Simulation summary

Crystal; System; Method; Remark; Result
the aqueous cleavage of the Ge-Ge bond of GeH2(GeH3)-GeH3 (a cluster model of germanium) by HF with H3O⁺; 3 further explicit waters, etchant at 1 mol/L, its parts already together, direct path with no adduct; LC-ωPBE-D3(BJ)/SMD//B3LYP-D4; "this method missed its lab check; ωB97M-V's barriers for Ge and SiGe are far above those from measured etch rates"; "Gibbs energy of activation at 25 °C taken as the largest increase from the reactants or any preceding minimum 188.0 kJ/mol; base-10 logarithm of the per-bond Eyring rate in s⁻¹ at 25 °C and a pre-associated etchant concentration of 1 mol L⁻¹ -20.1"
F⁻-induced Ge–Si bond scission in the SiGe model cluster GeH(OH)2-SiH3 in water; 3 further explicit waters, etchant at 1 mol/L, associative path; LC-ωPBE-D3(BJ)/SMD//B3LYP-D4; "this method missed its lab check; ωB97M-V's barriers for Ge and SiGe are far above those from measured etch rates"; "Gibbs energy of activation at 25 °C taken as the largest increase from the reactants or any preceding minimum 149.5 kJ/mol; log10 of the pseudo-first-order Eyring rate constant per bond in s⁻¹ at 25 °C and 1 mol/L etchant -13.4"
aqueous oxidation of the Si-H bond of Si(OH)-H on an edge of a ten-atom cage cut from silicon and capped with H, as on a (100) face (a cluster model of silicon) by HO2⁻; 3 further explicit waters, etchant at 1 mol/L, multistep oxidation; r2SCAN-D4/SMD//B3LYP-D4; this method missed its lab check; "Gibbs energy of activation at 25 °C taken as the largest increase from the reactants or any preceding minimum 39.3 kJ/mol; log10 of the pseudo-first-order Eyring rate constant per bond in s⁻¹ at 25 °C and 1 mol/L etchant 5.9"
acidic hydrolysis of Si(OCH2CH3)3-OCH2CH3 at the Si-O bond by H3O⁺ in aqueous solution; 3 further explicit waters, etchant at 1 mol/L, associative path; PBE0-D3(BJ)/SMD//B3LYP-D4; "this method missed its lab check; probably too high, as the hydronium must stay beside the bond"; "Gibbs energy of activation at 25 °C taken as the largest increase from the reactants or any preceding minimum 86.0 kJ/mol; log10 of the pseudo-first-order Eyring rate constant per bond in s⁻¹ at 25 °C and 1 mol/L etchant -2.3"
water-induced splitting of the Si–N linkage of Si(OH)3-NH2 (a molecular model of silicon nitride) in aqueous media; 4 further explicit waters, in pure water, associative path; PBE0-D3(BJ)/SMD//B3LYP-D4; "this method missed its lab check; ωB97M-V's Si-N barriers are far below those from measured etch rates"; "Gibbs energy of activation at 25 °C taken as the largest increase from the reactants or any preceding minimum 47.7 kJ/mol; lg(k/s⁻¹) per bond from Eyring theory in pure H2O at 25 °C 4.4"
aqueous Si-N bond rupture in the Si(OSiH3)2(NH2)-NHSiH3 cluster model of Si oxynitride with HF as the etching species; 3 further explicit waters, etchant at 1 mol/L, a second alternative to the lowest path found, associative path; LC-ωPBE-D3(BJ)/SMD//B3LYP-D4; "this method missed its lab check; ωB97M-V's Si-N barriers are far below those from measured etch rates"; Gibbs energy of activation at 25 °C taken as the largest increase from the reactants or any preceding minimum 69.6 kJ/mol
Si-C cleavage by HF2⁻(aq) in Si(OH)3-CH2SiH3 (cluster model for SiC or SiCO); 1 further explicit water, etchant at 1 mol/L, associative path; ωB97M-V/SMD//B3LYP-D4; "this method missed its lab check; B3LYP-D4 and ωB97M-V disagree, so the saddle may be misplaced; with so few waters the separated reactants lie too high, so the etchant seems too reactive"; "Gibbs energy of activation at 25 °C taken as the largest increase from the reactants or any preceding minimum 135.0 kJ/mol; log10 of the pseudo-first-order Eyring rate constant per bond in s⁻¹ at 25 °C and 1 mol/L etchant -10.9; common logarithm of the per-bond second-order rate constant k2 in L mol⁻¹ s⁻¹ (Eyring theory, 25 °C, infinite dilution) -10.9"
the aqueous cleavage of the Hf-N bond of Hf(OH)3-NH2 (a cluster model of the oxidised surface of a nitride of Hf) by OH⁻; 3 further explicit waters, etchant at 1 mol/L, hydrolysis; LC-ωPBE-D3(BJ)/SMD//B3LYP-D4; "this method missed its lab check; the metal has fewer neighbors than in many solids, so may react far more easily than its film; the metal may hold too few waters; ωB97M-V's barriers on metals are below measured ones"; "Gibbs energy of activation at 25 °C taken as the largest increase from the reactants or any preceding minimum 49.5 kJ/mol; log10 of the pseudo-first-order Eyring rate constant per bond in s⁻¹ at 25 °C and 1 mol/L etchant 4.1"
HF attack on a SiH(GeH3)2-GeH3 cluster representing SiGe with Si–Ge bond rupture in aqueous medium; 3 further explicit waters, etchant at 1 mol/L, associative path; r2SCAN-D4/SMD//B3LYP-D4; "this method missed its lab check; ωB97M-V's barriers for Ge and SiGe are far above those from measured etch rates"; "Gibbs energy of activation at 25 °C taken as the largest increase from the reactants or any preceding minimum 105.0 kJ/mol; log10 of the pseudo-first-order Eyring rate constant per bond in s⁻¹ at 25 °C and 1 mol/L etchant -5.6"
HF attack on a Si(CH2SiH3)(OH)2-NHSiH3 cluster representing SiCN with Si–N bond rupture in aqueous medium; 3 further explicit waters, etchant at 1 mol/L, associative path; r2SCAN-D4/SMD//B3LYP-D4; "this method missed its lab check; ωB97M-V's Si-N barriers are far below those from measured etch rates"; "Gibbs energy of activation at 25 °C taken as the largest increase from the reactants or any preceding minimum 47.1 kJ/mol; log10 of the pseudo-first-order Eyring rate constant per bond in s⁻¹ at 25 °C and 1 mol/L etchant 4.5"
H3PO4-mediated Si–N bond cleavage in the Si(NHSiH3)2(OH)-NHSiH3 cluster model of SiN_x in water; 3 further explicit waters, etchant at 1 mol/L, an alternative to the lowest path found, associative path; ωB97M-V/SMD//B3LYP-D4; "this method missed its lab check; ωB97M-V's Si-N barriers are far below those from measured etch rates"; Gibbs energy of activation at 25 °C taken as the largest increase from the reactants or any preceding minimum 50.3 kJ/mol
aqueous oxidation of the Si-H bond of Si(OSiH3)(SiH3)(OH)-H (a cluster model of silicon with oxygen) by H2O2; 3 further explicit waters, etchant at 1 mol/L, an alternative to the lowest path found, multistep oxidation; LC-ωPBE-D3(BJ)/SMD//B3LYP-D4; this method missed its lab check; Gibbs energy of activation at 25 °C taken as the largest increase from the reactants or any preceding minimum 148.1 kJ/mol
water-induced splitting of the Si–N linkage of Si(OH)3-NHSiF3 (a molecular model of silicon nitride) in aqueous media; 3 further explicit waters, in pure water, associative path; ωB97M-V/C-PCM//B3LYP-D4; "this method missed its lab check; ωB97M-V's Si-N barriers are far below those from measured etch rates"; "Gibbs energy of activation at 25 °C taken as the largest increase from the reactants or any preceding minimum 94.4 kJ/mol; lg(k/s⁻¹) per bond from Eyring theory in pure H2O at 25 °C -3.7"
the aqueous cleavage of the Hf-O bond of Hf(OH)3-OZr(OH)3 (a cluster model of doped or mixed HfO2) by acid hydrolysis with H3O⁺; 3 further explicit waters, etchant at 1 mol/L, hydrolysis; PBE0-D3(BJ)/SMD//B3LYP-D4; "this method missed its lab check; the metal has fewer neighbors than in many solids, so may react far more easily than its film; the metal may hold too few waters; ωB97M-V's barriers on metals are below measured ones; forms with a further bridge, which can be much lower, were left out"; "Gibbs energy of activation at 25 °C taken as the largest increase from the reactants or any preceding minimum 48.9 kJ/mol; log10 of the pseudo-first-order Eyring rate constant per bond in s⁻¹ at 25 °C and 1 mol/L etchant 4.2"
Ge-O bond breaking by H2O in the water-solvated Ge(OH)F2-OGe(OH)3 cluster model of GeO2; 3 further explicit waters, in pure water, an alternative to the lowest path found, associative path; ωB97M-V/SMD//B3LYP-D4; this method missed its lab check; Gibbs energy of activation at 25 °C taken as the largest increase from the reactants or any preceding minimum 32.1 kJ/mol
reaction SiH2(OH)-SiH(SiH3)2 + HF2⁻ (Si-Si cleavage, aqueous, Si cluster model); 3 further explicit waters, etchant at 1 mol/L, associative path; PBE0-D3(BJ)/SMD//B3LYP-D4; this method missed its lab check; "Gibbs energy of activation at 25 °C taken as the largest increase from the reactants or any preceding minimum 56.4 kJ/mol; log10 of the pseudo-first-order Eyring rate constant per bond in s⁻¹ at 25 °C and 1 mol/L etchant 2.9"